Simulation summary

the reaction TiI4* → TiI3* + I* on Al-terminated γ-TiAl(110) by r2SCAN+rVV10//rev-vdW-DF2 (remark: this method puts whole depositions too far uphill; the energy of spin polarization is rev-vdW-DF2's; an adsorbed state has a lower form, perhaps behind a barrier; the slab's lower magnetic state isn't used) → energy change of the surface reaction, each species adsorbed on its own -1.61 eV
the reaction Si(CH3)(N(CH3)2)* → N(CH3)2* + SiCH3* on Mo(110) by rev-vdW-DF2 (remark: not checked against measurements) → energy change of the surface reaction, each species adsorbed on its own -0.54 eV
the reaction PF* → F* + P* on Si-terminated NiSi2(111) by rev-vdW-DF2 (remark: not checked against measurements) → energy change of the surface reaction, each species adsorbed on its own -1.80 eV
a-SiN:H ([H] = 20 at.%, cell composition Si44N62H26), reaction Si-H + HBr → Si-Br + H2 of one molecule with one Si-H bond, at one 1.48 Å Si–H bond selected for a low product energy, attacked Si coordinated by 1 H and 3 N, leaving H by 1 Si by r2SCAN+rVV10 (remark: this method missed its lab check on reaction energies; the glass is a bond-switching model) → energy of reaction (referenced to the free gas and pristine glass, with the byproduct desorbed to the gas phase, negative when favorable) -1.20 eV
the reaction SiN* → N* + Si* on Si-terminated Mo3Si(110) by optB88-vdW//rev-vdW-DF2 (remark: not checked against measurements) → energy change of the surface reaction, each species adsorbed on its own 0.43 eV
H2* dissociation into 2 H* on the Si-terminated IrSi(011) surface (lattice parameters b < a < c) by optB88-vdW//rev-vdW-DF2 (remark: not checked against measurements) → energy change of the surface reaction, each species adsorbed on its own -0.51 eV
breakdown of CH3NCH already adsorbed on Al/Rh-terminated RhAl(110) into CH3N* and CH* by RPBE//rev-vdW-DF2 (remark: not checked against measurements) → energy change of the surface reaction, each species adsorbed on its own 0.61 eV
bare Co(0001) surface, reaction EtOH → OEt* + H* (by O-H scission; EtOH = ethanol), lateral cell area: 0.84 nm² by optB88-vdW//r2SCAN+rVV10 (remark: not checked against measurements) → ΔE, separated reactants → adsorbed products -1.35 eV
BPSG oxide with atomic ratios B/Si = 3/14 and P/Si = 2/14 (simulation cell Si28B6P4O75), reaction B-O + NH3 → B-NH2 + H-O of one molecule with one B-O bond, lowest value found among bonds of this type by PBE0-D3(BJ) on r2SCAN+rVV10 geometries (remark: the same calculation in r2SCAN+rVV10 missed its lab check on reaction energies; the glass is a bond-switching model) → ΔEr with respect to the isolated gas molecule and the empty glass host (exothermic if < 0) -0.75 eV
reaction ZrCl* + H* → Zr* + HCl* on Si-terminated ZrSi2(021) (axes c < a < b) by RPBE//rev-vdW-DF2 (remark: this method puts whole depositions too far uphill) → energy change of the surface reaction, each species adsorbed on its own 2.73 eV
RuO(OH)* → RuO* + OH* on Ru(10-15) by r2SCAN+rVV10//rev-vdW-DF2 (remark: this method puts whole depositions too far uphill) → energy change of the surface reaction, each species adsorbed on its own -0.47 eV
hydroxylated ZrO2(-111) in the monoclinic phase, with 4.5 bridging OH/nm², reaction O-H* + Zr(NMe2)4 → O-Zr(NMe2)3* + HNMe2 (Zr(NMe2)4 = tetrakis(dimethylamido)zirconium) at a full inhibitor layer of (dimethylamino)trimethylsilane (bound by SiMe3(NMe2) + H* → SiC3H9* + C2H7N; 3.0 per nm²), less one molecule per cell,, lateral cell area: 1.33 nm² by r2SCAN+rVV10 (remark: not checked against measurements) → ΔE, separated reactants → adsorbed products -1.80 eV, E(separated products) − E(separated reactants) -1.02 eV